At the GGA-PBEsol level, CdGa₄P₄S (space group R3m, #160) shows a Debye temperature from elastic wave velocities of 380.0 K.
At the GGA-PBEsol level, La₁₀PN (space group P2/m, #10) shows a Debye temperature from elastic wave velocities of 162.3 K.
At the GGA-PBEsol level, ScBiS3 (space group P21/m) shows a Debye temperature from elastic wave velocities of 219.8 K.
At the GGA-PBEsol level, MgCd₂SeTe₂ (space group P3m1, #156) shows a Debye temperature from elastic wave velocities of 175.9 K.
According to HSE, HfTiCo₂W₂ (space group Imm2, #44) has a Debye temperature from elastic wave velocities of 350.1 K.
At the GGA-PBEsol level, Mg₂ScWS₆ (space group R3, #146) shows a Debye temperature from elastic wave velocities of 387.0 K.
According to GGA-PBEsol, K₂PtTe₂ (space group Cmc2₁, #36) has a Debye temperature from elastic wave velocities of 127.8 K.
At the GGA-PBEsol level, CsKCaH4 (space group I4mm) shows a Debye temperature from elastic wave velocities of 263.4 K.
According to GGA-PBEsol, α-magnesium sulfate has a Debye temperature from elastic wave velocities of 614.2 K.
At the HISS level, Cd₃HgSeTe₃ (space group R3m, #160) shows a Debye temperature from elastic wave velocities of 169.6 K.
According to GGA-PBEsol, Y₂W₂S₉ (space group P1̄, #2) has a Debye temperature from elastic wave velocities of 266.9 K.
According to HSE, Sc₃SeP₂ (space group Immm, #71) has a Debye temperature from elastic wave velocities of 519.1 K.